## Ga4SbAs3 (P-43m)
DFT-r2SCAN results
formation energy: -0.37 eV/atom

## ordered Cd₀.₅Zn₀.₅Te (No. 160)
PBEsol+D3 results
remark: without LO-TO splitting
highest zone-center phonon: 189 cm-1

## Al12 Mo1 (No. 204), -2% uniaxial deformation along [111]
DFT-PBEsol results
computed band gap: 0.00 eV

## C7 Ta5 W2 (No. 166), +2.25% biaxial strain parallel to (0001)
DFT-r2SCAN results
computed band gap: 0.00 eV